Calculated properties

We ran r2SCAN, averaged at 300 K on cubic AlN (No. 216) and found that its mean hole effective mass mh* is 1.38 m₀.

When trigonal ordered Ga0.5Al0.5N (No. 156) is calculated with r2SCAN, averaged at 300 K, the mean hole effective mass mh* is 1.62 m₀.

When ZnSe is calculated with r2SCAN, averaged at 300 K, the mean hole effective mass mh* is 0.65 m₀. When ZnSe (F-43m) is measured, the hole mass is 0.6 m_e (zincblende, 300 K).

We ran r2SCAN, averaged at 300 K on B3 BeTe and found that its mean hole effective mass mh* is 0.41 m₀.